rock-salt PbTe in Fm-3m, Pb vacancy by r2SCAN+rVV10 with HSE06 band edges (remark: further charges may be stable) → ε(2-/2+) − E_v 0.08 eV, E_c − ε(2-/2+) 1.07 eV
SrTeSe2 in Pm, monoclinic, point defect Cl(Se), Wyckoff position 2c at (0.51, 0.25, 0.14) by r2SCAN+rVV10 with HSE06 band edges → ε(0/1+) − E_v 0.93 eV, E_c − ε(0/1+) 0.01 eV
MgP2O6 (magnesium metaphosphate) in C2/c, monoclinic, point defect S(O), on the 8f position with (x, y, z) = (0.08, 0.11, 0.15) by HSE → ε(0/1+) − E_v 0.73 eV, E_c − ε(0/1+) 7.01 eV
Ba3ZnPtO6 in R-3c, rhombohedral, point defect V(Pt) by r2SCAN with HSE06 band edges (remark: further charges may be stable) → ε(0/2+) − E_v 0.29 eV, E_c − ε(0/2+) 4.02 eV, ε(3-/0) − E_v 0.77 eV, E_c − ε(3-/0) 3.54 eV, ε(4-/3-) − E_v 1.60 eV, E_c − ε(4-/3-) 2.71 eV
h-boron nitride in P63/mmc, hexagonal, B(N)–C(N) complex by PBE0 (remark: B_N–C_N(+3) may not be converged) → ε(1+/3+) − E_v 0.43 eV
AgPtO2 in P2/m, interstitial H by r2SCAN with HSE06 band edges (remark: further charges may be stable) → ε(1-/1+) − E_v 1.55 eV, E_c − ε(1-/1+) 0.10 eV
ThNI (thorium nitride iodide) in P4/nmm, tetragonal, point defect I(N) by HSE → ε(1+/2+) − E_v 3.17 eV, E_c − ε(1+/2+) 0.55 eV
LiCaYBr6 in P-31c, trigonal, point defect Ca(Y) by HSE (remark: further charges may be stable) → ε(0/1+) − E_v 0.53 eV, E_c − ε(0/1+) 4.69 eV, ε(1-/0) − E_v 0.62 eV, E_c − ε(1-/0) 4.60 eV